P-decorated Σ5 (310)[001] symmetric tilt grain boundary in bcc Mo, interstitial, 6.37 solute atoms per nm² / r2SCAN + Landauer transport (remark: this method missed its lab check on pure metals' clean boundaries; the solute changed the boundary's structure; may not be converged) / change in specific resistance relative to the clean grain boundary: 0.555 fΩ m² / specific resistance: 1.22 fΩ m² / mean electron reflectivity: 60.0 % / Landauer conductance per unit cross-sectional area: 0.4909 ×10¹⁵ S/m²
W at the Σ5 (310)[001] symmetric tilt grain boundary of Cu (fcc), substituting for Cu, 1.24 solute atoms per nm² / r2SCAN + Landauer transport (remark: this method missed its lab check on pure metals' clean boundaries; may not be converged) / change in specific resistance relative to the clean grain boundary: 0.254 fΩ m² / specific resistance: 0.407 fΩ m² / mean electron reflectivity: 31.8 % / Landauer conductance per unit cross-sectional area: 0.7805 ×10¹⁵ S/m²
Σ3 (112) symmetric tilt grain boundary about the [1-10] axis in CsCl-type RuAl, with an interstitial F, 1.15 solute atoms per nm² / LAK + Landauer transport (remark: the same calculation in r2SCAN missed its lab check on pure metals' clean boundaries; may not be converged) / change in specific resistance relative to the clean grain boundary: 0.139 fΩ m² / specific resistance: 0.836 fΩ m² / mean electron reflectivity: 53.3 % / Landauer conductance per unit cross-sectional area: 0.6373 ×10¹⁵ S/m²
Ru on the Si site at the Σ11 (113)[1-10] symmetric tilt grain boundary of fluorite-structured CoSi2, 1.07 solute atoms per nm² / r2SCAN + Landauer transport (remark: this method missed its lab check on pure metals' clean boundaries; may not be converged) / change in specific resistance relative to the clean grain boundary: 0 fΩ m² / specific resistance: 1.98 fΩ m² / mean electron reflectivity: 61.4 % / Landauer conductance per unit cross-sectional area: 0.3096 ×10¹⁵ S/m²
fcc Ir Σ11 (113)[1-10] symmetric tilt GB with S at the boundary, substituting for Ir, 8.16 solute atoms per nm² / LAK + Landauer transport (remark: the same calculation in r2SCAN missed its lab check on pure metals' clean boundaries; may not be converged) / change in specific resistance relative to the clean grain boundary: 0.547 fΩ m² / specific resistance: 0.845 fΩ m² / mean electron reflectivity: 62.9 % / Landauer conductance per unit cross-sectional area: 0.7442 ×10¹⁵ S/m²
Al solute at the Σ9 (221)[1-10] STGB in fcc Rh, substituting for Rh, 4.62 solute atoms per nm² / r2SCAN + Landauer transport (remark: this method missed its lab check on pure metals' clean boundaries; may not be converged) / change in specific resistance relative to the clean grain boundary: 0.272 fΩ m² / specific resistance: 0.677 fΩ m² / mean electron reflectivity: 60.4 % / Landauer conductance per unit cross-sectional area: 0.8929 ×10¹⁵ S/m²
O atom occupying a grain-boundary interstice in hcp Ru, asymmetric 86° boundary, (8 -9 1 5)/(4 -3 -1 -15), site ranked 120 of 143 from the most stable by a learned potential, 0.97 solute atoms per nm² / r2SCAN + Landauer transport (remark: this method missed its lab check on pure metals' clean boundaries; the solute changed the boundary's structure) / change in specific resistance relative to the clean grain boundary: 0.040 fΩ m² / specific resistance: 0.854 fΩ m² / mean electron reflectivity seen from the (8 -9 1 5) grain: 55.5 % / mean electron reflectivity seen from the (4 -3 -1 -15) grain: 61.2 % / Landauer conductance per unit cross-sectional area: 0.6831 ×10¹⁵ S/m²
C54 TiSi2 (113) twin boundary with P substituting for Ti, 1.4 solute atoms per nm², with a the shortest axis and c the longest / PBEsol + Landauer transport (remark: the same calculation in r2SCAN missed its lab check on pure metals' clean boundaries; may not be converged) / change in specific resistance relative to the clean grain boundary: 0.52 fΩ m² / specific resistance: 2.17 fΩ m² / mean electron reflectivity: 56.6 % / Landauer conductance per unit cross-sectional area: 0.2605 ×10¹⁵ S/m²
S substituting for Al at the (101)[010] symmetric tilt grain boundary in θ-CuAl2, 4.34 solute atoms per nm² / LAK + Landauer transport (remark: the same calculation in r2SCAN missed its lab check on pure metals' clean boundaries; a lower structure of the clean boundary exists; may not be converged) / change in specific resistance relative to the clean grain boundary: 0.822 fΩ m² / specific resistance: 1.50 fΩ m² / mean electron reflectivity: 58.9 % / Landauer conductance per unit cross-sectional area: 0.3931 ×10¹⁵ S/m²
Σ3 (111)[1-10] symmetric tilt grain boundary of CsCl-structured NiAl with substitutional P on Ni sites, 7.04 solute atoms per nm² / LAK + Landauer transport (remark: the same calculation in r2SCAN missed its lab check on pure metals' clean boundaries; the solute changed the boundary's structure; may not be converged) / change in specific resistance relative to the clean grain boundary: 0.359 fΩ m² / specific resistance: 1.08 fΩ m² / mean electron reflectivity: 53.7 % / Landauer conductance per unit cross-sectional area: 0.4983 ×10¹⁵ S/m²
B in bcc W (at the Σ7 (321)[-111] STGB), interstitial, 1.06 solute atoms per nm² / PBEsol with spin–orbit coupling + Landauer transport (remark: the same calculation in r2SCAN missed its lab check on pure metals' clean boundaries; may not be converged) / change in specific resistance relative to the clean grain boundary: 0.020 fΩ m² / specific resistance: 1.30 fΩ m² / mean electron reflectivity: 50.2 % / Landauer conductance per unit cross-sectional area: 0.3869 ×10¹⁵ S/m²
symmetric [1-10] tilt grain boundary on the (112) plane of C11b MoSi2 containing Mn in place of Si, 1.22 solute atoms per nm² / LDA + Landauer transport (remark: the same calculation in r2SCAN missed its lab check on pure metals' clean boundaries; the functionals differ widely on the added resistance; what a magnetic solute adds depends strongly on the functional; the functionals differ on the solute's moment; may not be converged; sensitive to the cell, as the crystal has few channels) / change in specific resistance relative to the clean grain boundary: 5 fΩ m² / specific resistance: 18.7 fΩ m² / mean electron reflectivity: 73.1 % / Landauer conductance per unit cross-sectional area: 0.03906 ×10¹⁵ S/m²